Computed values

| Compound | Case | Theory | Remark | Result |
|---|---|---|---|---|
| In2O3 in the amorphous state | In atom (bonded to 6 O; 3.48 Å from the defect) at an O vacancy (charge +2; the missing O was bonded to 4 In; nearest metals In at 2.5 Å, In at 2.5 Å, In at 2.5 Å, In at 2.7 Å and In at 3.5 Å) | r2SCAN | such values missed their lab check, which had only other elements; a learned potential made the glass | nuclear quadrupole interaction constant C_Q(¹¹⁵In) -112 MHz; quadrupole asymmetry parameter η 0.78 |
| amorphous indium gallium oxide with an atomic In:Ga ratio of 2:1 | In atom (bonded to 6 O; to 5 O without the defect; 2.54 Å from the defect) at an O vacancy (charge +2; the missing O was bonded to 3 In; nearest metals In at 1.8 Å, In at 2.1 Å, In at 2.5 Å, In at 3.3 Å and Ga at 3.3 Å) | LAK on r2SCAN geometries | such values missed their lab check, which had only other elements; a learned potential made the glass; includes a lasting rearrangement of the glass | nuclear quadrupole interaction constant C_Q(¹¹⁵In) 126 MHz |
| amorphous indium zinc oxide with an atomic In:Zn ratio of 1:1 | In atom (with a share of the trapped electrons; neighbours O at 2.11, 2.14, 2.26 and 2.46 Å; nearest metal In at 2.83 Å; 1.69 Å from the defect) at an O vacancy with one H 4.6 Å away (charge -1; as H on metal; the missing O was bonded to 3 In and 1 Zn; the metals nearest to the vacant site are In at 1.7 Å, In at 2.3 Å, In at 2.5 Å, In at 2.5 Å and Zn at 3.5 Å) | r2SCAN | such values missed their lab check, which had only other elements; a learned potential made the glass; it may ionize in a larger cell; metals trap two of the electrons, and in HSE06 such forms are almost never as stable as charge +1 | nuclear quadrupole interaction constant C_Q(¹¹⁵In) -147 MHz; quadrupole asymmetry parameter η 0.77 |
| amorphous indium zinc oxide with an atomic In:Zn ratio of 2:1 | In atom (bonded to 5 O; 3.60 Å from the defect) at an O vacancy holding two H (charge 0; as two H on metals; the missing O was bonded to 3 In and 1 Zn; nearest metals In at 2.0 Å, In at 2.1 Å, In at 2.4 Å, Zn at 2.7 Å and In at 3.3 Å) | LAK on r2SCAN geometries | such values missed their lab check, which had only other elements; a learned potential made the glass | nuclear quadrupole interaction constant C_Q(¹¹⁵In) 210 MHz |
| amorphous indium zinc oxide with an atomic In:Zn ratio of 5:1 | In atom (bonded to 5 O; to 6 O without the defect; 2.15 Å from the defect) at an O vacancy (charge 0; the missing O was bonded to 3 In and 1 Zn; nearest metals In at 2.0 Å, In at 2.2 Å, In at 2.5 Å, Zn at 3.3 Å and In at 3.5 Å) | r2SCAN | such values missed their lab check, which had only other elements; a learned potential made the glass; it may ionize in a larger cell | nuclear quadrupole interaction constant C_Q(¹¹⁵In) -220 MHz; quadrupole asymmetry parameter η 0.74 |
| a-InGaZnO (In:Ga:Zn = 3:2:1) | In atom (bonded to 5 O; 3.84 Å from the defect) at an O vacancy holding one H (charge +1; as H on metal; the missing O was bonded to 1 In, 2 Ga and 1 Zn; nearest metals Ga at 1.8 Å, In at 2.0 Å, Ga at 2.6 Å, Zn at 3.1 Å and Ga at 3.2 Å) | LAK on r2SCAN geometries | such values missed their lab check, which had only other elements; a learned potential made the glass | nuclear quadrupole interaction constant C_Q(¹¹⁵In) -225 MHz |
| a-InGaZnO (In:Ga:Zn = 2:3:1) | In atom (bonded to 6 O; 3.93 Å from the defect) at an O vacancy holding one H (charge +1; as H on metal; the missing O was bonded to 2 In, 1 Ga and 1 Zn; nearest metals Ga at 2.1 Å, In at 2.2 Å, Zn at 2.3 Å, In at 2.9 Å and Ga at 3.5 Å) | LAK on r2SCAN geometries | such values missed their lab check, which had only other elements; a learned potential made the glass | nuclear quadrupole interaction constant C_Q(¹¹⁵In) -156 MHz |
| amorphous indium gallium oxide with an atomic In:Ga ratio of 3:1 | In atom (bonded to 6 O; 3.70 Å from the defect) at an O vacancy holding one H (charge +1; as H on metal; the missing O was bonded to 3 In and 1 Ga; nearest metals In at 2.1 Å, Ga at 2.2 Å, In at 2.2 Å, In at 2.5 Å and In at 3.4 Å) | LAK on r2SCAN geometries | such values missed their lab check, which had only other elements; a learned potential made the glass | nuclear quadrupole interaction constant C_Q(¹¹⁵In) 163 MHz |